HSE06 predicts that orthorhombic Sr<sub>4</sub>AlTaO<sub>8</sub> [Cmmm, orthorhombic] has a calculated band gap of 5.0 eV.

r2SCAN+rVV10 gives triclinic PdMo<sub>7</sub>Se<sub>16</sub> [P1, triclinic] a density of 6.73 g/cm³, an energy above competing phases of 104 meV/atom and a cohesive energy of 4.33 eV/atom.

DD-r2SCANH with spin-orbit coupling gives cubic perovskite barium zirconium oxide an excess of the least direct gap over the band gap by DD-r2SCANH of 0.22 eV.

the study of a defect (r2SCAN, against HSE06's band edges) predicts that vanadium substituting for W in orthorhombic tungstia [Pnma, orthorhombic] has a defect's formation energy in mid-gap, under the growth that favours it of 1.17 eV.

r2SCAN gives Ir at infinite dilution in monoclinic Zr<sub>6</sub>N<sub>5</sub> [C2/m, monoclinic] a heat of solution of Ir of 2.42 eV, a heat of solution of Ir at saturation of 4.39 eV and a change of volume by one atom of Ir of 17.9 Å³.

r2SCAN predicts that MnAu [P4/mmm] has a mean energy of a set of vacancies of 0.96 eV.

r2SCAN+rVV10 gives tetragonal ordered Cd<sub>0.5</sub>Zn<sub>0.5</sub>Te [P-4m2, tetragonal] a volume of 31 Å³/atom.

r2SCAN+rVV10 predicts that GeS2 [P42/nmc] has an energy of a vacancy of S in a face of 1.76 eV.